Calculated properties

| compound | case | method | remark | result |
|---|---|---|---|---|
| gaseous MoO(Me-amd) | name: (N,N'-dimethylacetamidinato)oxomolybdenum | CCSD(T)//ωB97X-D3(BJ) | not checked against measurements | vertical IE 6.64 eV; first adiabatic ionization energy 6.31 eV; vertical electron affinity 0.23 eV |
| a-InGaZnO (In:Ga:Zn = 1:3:6) | O atom (bonded to 1 Ga and 3 Zn at 1.91 to 2.11 Å), non-defective cell, melt-quench realization 4 | r²SCAN | such values missed their lab check; a learned potential made the glass | C_Q(¹⁷O) -2.79 MHz; EFG asymmetry parameter η 0.75 |
| the gas-phase dissociative ionization e⁻ + Ir(acac)(cod) → Ir(acac)⁺ + cod + 2 e⁻ | acac: acetylacetonato, cod: 1,5-cyclooctadiene | r²SCAN-D4//ωB97X-D3(BJ) | not checked against measurements | thermochemical onset at 0 K 12.12 eV |
| the aqueous cleavage of the Al-O bond of Al(OH)2(H2O)-OSi(OH)3 (a cluster model of a silicate of Al) by H2O2 (keeping its O-O bond) | 3 further explicit waters, etchant at 1 mol/L, a path on which the metal first binds the new group | ωB97M-V/SMD//B3LYP-D4 | this method missed its lab check; includes the metal's uptake of water; the metal may hold too few waters; forms with a further bridge, which can be much lower, were left out | electronic energy of the reactant complex relative to the isolated reactants -80.2 kJ mol⁻¹; electronic energy of the first transition state (Al-O bond formation) relative to the separated reactants -64.0 kJ mol⁻¹; electronic energy change from the separated reactants to the first intermediate (metal bearing a new group other than water, bond still intact) -76.4 kJ mol⁻¹; ΔE_elec of the H-transfer transition state TS2 vs. separated reactants -38.2 kJ mol⁻¹; electronic energy, with respect to the isolated reactants, of the second intermediate with the bond unbroken and a new group other than H2O bound to the metal centre -73.4 kJ mol⁻¹; relative electronic energy of TS3 (H transfer, separated reactants set to zero) -32.0 kJ mol⁻¹ |